Within r²SCAN, a (11-20)-oriented CsBiSTe surface (#160) (d_slab = 8.7 Å) is found to have an ionization potential of 4.2 eV.
Within PBEsol+SOC, a (10-10)-oriented Cs2LiCrBr6 surface (#164) (d_slab = 6.4 Å) is found to have an ionization potential of 5.1 eV.
Within PBEsol+D3(BJ), a film, in (11-20) orientation, of ordered Cs0.8K0.2H (thickness: approx. 9 Å, indexing: ordered cell, substitution: Tl for outermost Cs) is found to have an ionization potential of 3.8 eV.
Within WC, a (100)-oriented KAuCl2 surface (#12) (d_slab = 4.1 Å) is found to have an ionization potential of 6.1 eV.